Simulation summary

Crystal & Case & Theory & Remark & Result \\
\hline
initially bare monoclinic HfO2(-111), after adsorbing 6.9 HF per nm² & reaction HF(g) → HF(surface, split or whole), 1.31 nm² cell & RPBE//r2SCAN+rVV10 & not checked against measurements; a rebuilt layer, which a real surface needn't reach & mean reaction energy (from zero up to this coverage) -1.22 eV; mean reaction energy (from 5.3 per nm² up to this coverage) -0.98 eV \\
initially clean GaN(10-10) after adsorption of 2.0 F atoms per nm² & reaction F(g) → F(surface), 0.99 nm² cell & r2SCAN+rVV10 & not checked against measurements & mean reaction energy (from zero up to this coverage) -3.94 eV \\
Si$_{0.5}$Ge$_{0.5}$(100)-(2×1):Cl surface (one Cl on each dimer atom) with 13.1 O per nm² then adsorbed & reaction 1/2 O2(g) → O(surface), 1.23 nm² cell & HSE06//r2SCAN+rVV10 & r2SCAN+rVV10 missed its lab check on metals; a rebuilt layer, which a real surface needn't reach; one random arrangement of the alloy & mean reaction energy (from zero up to this coverage) -3.68 eV; mean reaction energy (from 6.5 per nm² up to this coverage) -3.70 eV \\
N-covered Al(110) at a coverage of 2.2 N atoms/nm², starting from the clean surface & reaction N(g) → N(surface), 0.90 nm² cell & r2SCAN+rVV10 & this method missed its lab check; a rebuilt layer, which a real surface needn't reach & mean reaction energy (from zero up to this coverage) -6.35 eV \\
initially clean Si(100)-p(2×2) with buckled dimers after adsorption of 5.1 H atoms per nm² & reaction 1/2 H2(g) → H(surface), 1.18 nm² cell & r2SCAN+rVV10 & this method missed its lab check on metals & mean reaction energy (from zero up to this coverage) -1.07 eV; mean reaction energy (from 3.4 per nm² up to this coverage) -1.08 eV \\
Cl-covered Cu(110) at a coverage of 2.8 Cl atoms/nm², starting from the clean surface & reaction HCl(g) → Cl(surface) + 1/2 H2(g), 0.72 nm² cell & r2SCAN+rVV10 & this method missed its lab check & mean reaction energy (from zero up to this coverage) -1.60 eV \\
SiO$_2$(101) (α-cristobalite, 4.9 F/nm² termination + 1.2 adsorbed HF/nm²) & reaction HF(g) → HF(surface, split or whole), 1.63 nm² cell & rev-vdW-DF2//r2SCAN+rVV10 & not checked against measurements; a rebuilt layer, which a real surface needn't reach & mean reaction energy (from zero up to this coverage) -0.39 eV; mean reaction energy (from 0.6 per nm² up to this coverage) -0.39 eV \\
initially clean NiAl(110) after adsorption of 13.0 O atoms per nm² & reaction 1/2 O2(g) → O(surface), 0.92 nm² cell & rev-vdW-DF2//r2SCAN+rVV10 & r2SCAN+rVV10 missed its lab check; a rebuilt layer, which a real surface needn't reach; r2SCAN+rVV10's magnetism here may be an artefact & mean reaction energy (from zero up to this coverage) -3.93 eV; mean reaction energy (from 8.7 per nm² up to this coverage) -4.36 eV \\
β-Si$_3$N$_4$(10-10) after N → 3 Cl substitution at 0.8 sites/nm² on the clean surface & reaction N(surface) + 3/2 Cl2(g) → 3 Cl(surface) + 1/2 N2(g), 1.32 nm² cell & RPBE//r2SCAN+rVV10 & not checked against measurements; a rebuilt layer, which a real surface needn't reach & mean reaction energy (from zero up to this coverage) -8.98 eV \\
4H-SiC(0001), with one H on each top Si atom, after adsorbing 3.1 HCl per nm² & reaction HCl(g) → HCl(surface, split or whole), 0.98 nm² cell & rev-vdW-DF2//r2SCAN+rVV10 & r2SCAN+rVV10 missed its lab check on metals; a rebuilt layer, which a real surface needn't reach; on the hexagonally stacked one of this polytype's two terraces & mean reaction energy (from zero up to this coverage) -0.47 eV; mean reaction energy (from 2.0 per nm² up to this coverage) -0.38 eV \\
initially bare rutile-phase TiO$_2$(110) with O replaced by Br (2 Br per O) at an areal density of 5.2 O nm⁻² & reaction O(surface) + 2 HBr(g) → 2 Br(surface) + H2O(g), 1.15 nm² cell & r2SCAN+rVV10 & not checked against measurements; a rebuilt layer, which a real surface needn't reach; sensitive to the slab's thickness & mean reaction energy (from zero up to this coverage) -0.47 eV; mean reaction energy (from 3.5 per nm² up to this coverage) 0.34 eV \\
hydroxylated wz-ZnO(0001) with a bridging OH density of 5.6 nm⁻², after 0.9 nm⁻² of the OH were replaced by Cl & reaction OH(surface) + 1/2 Cl2(g) → Cl(surface) + 1/2 O2(g) + 1/2 H2(g), 1.08 nm² cell & r2SCAN+rVV10 & not checked against measurements; a rebuilt layer, which a real surface needn't reach; the polar slab has an unscreened field & mean reaction energy (from zero up to this coverage) 0.33 eV \\
rearranged OH-terminated amorphous Al$_2$O$_3$ after adsorption of 5.4 HF/nm² & reaction HF(g) → HF(surface, split or whole), 1.11 nm² cell & HSE06//r2SCAN+rVV10 & not checked against measurements; a rebuilt layer, which a real surface needn't reach; one patch of a glass that a learned potential made & mean reaction energy (from zero up to this coverage) -1.20 eV; mean reaction energy (from 3.6 per nm² up to this coverage) -0.99 eV \\